Calculations on an excess hydrogen atom in a-Ti42C17N41 (in one cell, at the highest saddle of the easiest endless path, with nearby atoms N 1.30, Ti 1.83, Ti 2.10 Å away) with r2SCAN (remark: a learned potential made the glass) yield a ν_imag of H, frozen host, lowest of three modes of 944 cm⁻¹, a H local vibrational mode (LVM) frequency (middle of three, fixed host) of 708 cm⁻¹ and a ν_max of the three H modes (host fixed) of 1576 cm⁻¹.